A surface Ta atom (bonded to 4 N, and to P of the adsorbate; 0.7 Å below the adsorbate-free surface's top heavy atom; one of 2 alike) beside reacted PCl3 (split into P (on N and Ta) and 3 × Cl (on Ta)) on clean c-TaN(100) with a distorted structure (adsorbed at an areal density of 0.65/nm²) was studied in r²SCAN+rVV10 (remark: the thin slab distorts; the surface is metastable, as it has a lower form; other products may be lower), where its shortest Ta–N bond equals 2.18 Å, its longest Ta-N bond distance equals 2.26 Å and its Ta–P bond length to the adsorbate equals 2.49 Å.